{"compound": "AlN", "system": "N_{i}-B_{Al} pair, charge +1, spin 1, about Cs symmetry, nucleus: Al with 4 N at 1.87 to 1.90 Å, 4.2 Å from the atom with the most spin, mean of 2 alike", "method": "HSE06 hybrid DFT", "remark": "the ground state is unsure", "²⁷Al C_Q [MHz]": 2.21, "asymmetry parameter η": 0.68, "Voronoi atomic spin population ρ [electrons]": 0.007, "s-projected spin magnetization within the atom's PAW sphere [electrons]": 0.002, "p-orbital spin population in the atom's PAW sphere [electrons]": 0.003, "d-projected spin magnetization within the atom's PAW sphere [electrons]": 0.001}
{"compound": "sapphire (Al2O3)", "system": "point defect Ir_{i}, charge +2, spin 1/2, about Ci symmetry, nucleus: Al with 6 O at 1.82 to 2.08 Å, 2.87 Å from the atom with the most spin, mean of 2 alike", "method": "PBEsol on HSE06 geometries", "²⁷Al C_Q [MHz]": -2.31, "Voronoi atomic spin population ρ [electrons]": -0.001}